Simulation summary

tetragonal germanium dioxide, (1 0 0) surface, 11.1 Å film by GGA-PBEsol → mean distance to the nearest neighbour 1.860 Å, distance between the film's outermost nuclei 10.81 Å, shortest distance between two atoms 1.823 Å
Zr3Ti2VC6 in C2/m, (0 1 0) surface, 9.6 Å film by GGA-PBE → mean distance to the nearest neighbour 2.083 Å, distance between the film's outermost nuclei 7.941 Å, shortest distance between two atoms 1.973 Å
CuAl2-type Zr2Ni, (1 0 1) surface, 6.1 Å film by GGA-PBE → mean distance to the nearest neighbour 2.620 Å, distance between the film's outermost nuclei 4.557 Å, shortest distance between two atoms 2.563 Å
Nb2AsP in Imm2, (100) surface, 5.0 Å film by LDA → mean distance to the nearest neighbour 2.454 Å, distance between the film's outermost nuclei 3.573 Å, shortest distance between two atoms 2.344 Å
RhCo in R-3m, (10-10) surface, 4.6 Å film by GGA-PBE → mean distance to the nearest neighbour 2.457 Å, distance between the film's outermost nuclei 3.445 Å, shortest distance between two atoms 2.401 Å
Ga5PAs4 in R3m, (11-20) surface, 8.1 Å film by GGA-PBE → mean distance to the nearest neighbour 2.435 Å, distance between the film's outermost nuclei 6.646 Å, shortest distance between two atoms 2.348 Å
ordered NbAs1.5P0.5, (010) film, about 8 Å thick (on the ordered crystal's own axes), with Bi for the outermost As by GGA-PBEsol → mean distance to the nearest neighbour 2.558 Å, height between the outermost atoms 8.466 Å
GeSi3C3Sn in P3m1, (11-20) surface, 5.1 Å film by GGA-PBE → mean distance to the nearest neighbour 1.938 Å, distance between the film's outermost nuclei 4.889 Å, shortest distance between two atoms 1.728 Å
PdTa2Te3Se3, sheet by GGA-PBE → mean distance to the nearest neighbour 2.613 Å, height between the outermost atoms 4.023 Å, lattice constant a 3.498 Å, lattice constant b 19.70 Å, mean distance from Te to its 3 nearest neighbours 2.775 Å
MoSeTe in P-3m1, sheet, 1 layer by rev-vdW-DF2 → mean distance to the nearest neighbour 2.608 Å, height between the outermost atoms 3.493 Å, lattice constant a 3.415 Å
PtGa, (110) film, about 10 Å thick, with Ge for the outermost Ga by GGA-PBEsol → mean distance to the nearest neighbour 2.522 Å, height between the outermost atoms 9.834 Å, distance from a replaced site to the nearest atom of the rest of the film 2.563 Å
CuPt-ordered InAlP2 in R3m, (11-20) surface, 4.0 Å film by GGA-PBEsol → mean distance to the nearest neighbour 2.351 Å, distance between the film's outermost nuclei 2.635 Å, shortest distance between two atoms 2.298 Å
V3RuCo2Si3 in Imm2, (1 0 0) surface, 3.9 Å film by GGA-PBEsol → mean distance to the nearest neighbour 2.177 Å, distance between the film's outermost nuclei 2.089 Å, shortest distance between two atoms 2.094 Å
LiCuO2 in C2/m, (1 0 0) surface, 7.5 Å film by GGA-PBEsol → mean distance to the nearest neighbour 1.886 Å, distance between the film's outermost nuclei 5.590 Å, shortest distance between two atoms 1.831 Å
NiAg3 in Pm-3m, (111) surface, 6.9 Å film by GGA-PBE → mean distance to the nearest neighbour 2.760 Å, distance between the film's outermost nuclei 4.674 Å, shortest distance between two atoms 2.697 Å
zirconium germanate (ZrGeO4) in I4_1/a, (0 0 1) surface, 13.2 Å film by GGA-PBEsol → mean distance to the nearest neighbour 1.836 Å, distance between the film's outermost nuclei 12.33 Å, shortest distance between two atoms 1.780 Å
Pt2GaSb in Pmn21, (100) surface, 5.7 Å film by GGA-PBEsol → mean distance to the nearest neighbour 2.523 Å, distance between the film's outermost nuclei 4.199 Å, shortest distance between two atoms 2.461 Å
ordered Hf0.5Ti0.5SeTe in Pm, sheet, 1 layer by r2SCAN+D3(BJ) → mean distance to the nearest neighbour 2.656 Å, height between the outermost atoms 3.304 Å, lattice constant a 3.761 Å, lattice constant b 6.510 Å
AuAg3 in R-3m, (11-20) surface, 8.8 Å film by GGA-PBE → mean distance to the nearest neighbour 2.854 Å, distance between the film's outermost nuclei 7.221 Å, shortest distance between two atoms 2.822 Å
ordered W0.5Mo0.5N in Imm2, (1 0 0) surface, 5.7 Å film by GGA-PBEsol → mean distance to the nearest neighbour 2.077 Å, distance between the film's outermost nuclei 4.112 Å, shortest distance between two atoms 2.041 Å
Zn2AsBr in R3m, sheet, 1 layer by PBE+D3(BJ) → mean distance to the nearest neighbour 2.446 Å, height between the outermost atoms 3.604 Å, lattice constant a 4.117 Å
ordered In0.5Ga0.5S0.5Se0.5 in R3m, sheet, 1 layer by PBE+D3(BJ) → mean distance to the nearest neighbour 2.514 Å, height between the outermost atoms 5.052 Å, lattice constant a 3.798 Å
BiSc2N3 in Immm, (0 1 0) surface, 9.6 Å film by GGA-PBE → mean distance to the nearest neighbour 2.193 Å, distance between the film's outermost nuclei 7.473 Å, shortest distance between two atoms 2.153 Å
GeBi2S2Te2 in R-3m, (10-11) surface, 10.6 Å film by GGA-PBE → mean distance to the nearest neighbour 2.713 Å, distance between the film's outermost nuclei 11.85 Å, shortest distance between two atoms 2.376 Å